optB88-vdW//rev-vdW-DF2 gives the H-elimination step cyclo[CH2CH2CH2CH2CH2CH2]* → cyclo[CH2CH2CH2CH2CH2CH]* + H* on an Rh(100) slab (remark: the same calculation in rev-vdW-DF2 missed its lab check) a reaction barrier measured from the adsorbed reactant of 0.55 eV and a transition-state energy relative to the gas-phase reactant of -0.29 eV.
binary-encounter-Bethe (BEB) theory on G0W0 levels//ωB97X-D3(BJ) gives gaseous SiS2 (name: silicon disulfide) (remark: not checked against measurements) an electron kinetic energy at the ionisation cross-section peak (E_peak) of 58 eV.
r2SCAN+rVV10 gives a shorted capacitor of wurtzite AlN (0001) between Al(111) electrodes (8 cation planes thick, fcc Al strained to fit the film, abrupt single-domain model, polarized from bottom to top, with one N vacancy in the outermost layer at the bottom interface, one per 58 Å², neutral cell, planes counted from the interface that the polarization points away from) (remark: not checked against measurements; an electrode reconstructed) an out-of-plane polar displacement of cations relative to anions in cation layer 1 of 0.58 Å, an out-of-plane polar displacement of cations relative to anions in cation layer 2 of 0.59 Å, an out-of-plane polar displacement of cations relative to anions in cation layer 3 of 0.59 Å, an out-of-plane polar displacement of cations relative to anions in cation layer 4 of 0.59 Å, an out-of-plane polar displacement of cations relative to anions in cation layer 5 of 0.59 Å and an out-of-plane polar displacement of cations relative to anions in cation layer 6 of 0.59 Å.
LAK on r2SCAN geometries predicts that an O atom (bonded to 1 In and 3 Zn; 3.95 Å from the defect) at interstitial H (charge +1; as a hydroxyl; nearest metals Zn at 2.3 Å, Zn at 2.4 Å, In at 2.6 Å, In at 2.8 Å and In at 2.9 Å) in amorphous InZnO_x (In/Zn = 1/3) (remark: such values missed their lab check; a learned potential made the glass) has a ¹⁷O quadrupolar coupling constant C_Q of 1.86 MHz.